Crystal, Symmetry, System, Functional, Remark, Mean transverse strain [%]
Zn2SiO4, I-42d, -1% uniaxial strain along [001], PBEsol, -, 0.405
PbNiBiF, P4/nmm, -0.75% uniaxial strain along [001], PBEsol, -, 0.364
FeCuGa2, P4/mmm, +1.2% uniaxial strain along [001], PBEsol, -, -0.467
silicon dioxide (SiO2), P6322, -1.6% [11-20] uniaxial strain, HSE06, doubtful: the cell's symmetry or starting geometry may have kept it from a lower structure, -0.064
MgBi2O6, P42/mnm, +1.5% [110] uniaxial strain, r2SCAN, -, -0.152
Mn2Ge, P63/mmc, -3% [0001] uniaxial strain, PBEsol, -, 0.230
beta-acetonitrile (MeCN), -, +1.5% [010] uniaxial strain, HSE06+D3, -, -0.368
Hf3ZrCN2, R3m, +1.5% [11-20] uniaxial strain, PBEsol, -, -0.381
Sc3As2Se, P-3m1, +0.5% [11-20] uniaxial strain, r2SCAN, -, -0.121
Sc6RuTe2, P-62m, -2.25% [1-100] uniaxial strain, r2SCAN, -, 1.110
chalcopyrite CuGaTe2, I-42d, -0.5% uniaxial strain along [110], HSE06, -, 0.135
Cd2Hg2ZnSe5, I-4m2, -1% [001] uniaxial strain, HSE06, -, 0.422
Cu2CdGeTe4, I-42m, +1% uniaxial strain along [001], r2SCAN, -, -0.360
HfTiP, P-62m, +0.5% [11-20] uniaxial strain, r2SCAN, -, -0.131
Ba2ScBiN6, P4/mmm, +2.4% [110] uniaxial strain, r2SCAN, -, -0.953
Sn3CGe2, P-4m2, +1.5% [001] uniaxial strain, r2SCAN, -, -0.449
Zr2TaMn3, P4/mmm, +0.8% [001] uniaxial strain, PBEsol, -, -0.196
VPt3Se6Te2, P3m1, -2% [11-20] uniaxial strain, r²SCAN+D3(BJ), -, 0.975
1T-hafnium disulphide, -, +2% [0001] uniaxial strain, HSE06+D3, -, -0.041
tellurium (Te), P3121, -1.2% [0001] uniaxial strain, HSE06, -, 0.888
Zn5In2S8, I-4m2, +0.8% [110] uniaxial strain, HSE06, -, -0.270
Mo2Ga2C, P63/mmc, +0.8% [0001] uniaxial strain, r2SCAN, -, -0.279
Ti4Ir2Co4NiPtAl4, I-42m, -2% [001] uniaxial strain, r2SCAN, -, 0.673
NaAlSe2, I-42d, +1.6% [110] uniaxial strain, HSE06, -, -0.848
CrNi6Sb, P4/mmm, +1.6% [110] uniaxial strain, PBEsol, -, -0.496
VWCN, P3m1, +0.8% [1-100] uniaxial strain, r2SCAN, -, -0.209
GdHgGa, P63/mmc, +1% [1-100] uniaxial strain, PBEsol, -, -0.316
InGa3Al4N8, P3m1, +1.5% [0001] uniaxial strain, HSE06, -, -0.305
Pd6AuCu, P4/mmm, +2.4% [001] uniaxial strain, r2SCAN, -, -0.940
β-molybdenum digermanide, I4/mmm, -0.8% [110] uniaxial strain, r2SCAN, -, 0.117
BaZnPb2, I4/mmm, +1.5% [110] uniaxial strain, r2SCAN, -, -0.460
CaFe2Si2, I4/mmm, -1% [001] uniaxial strain, PBEsol, -, 0.385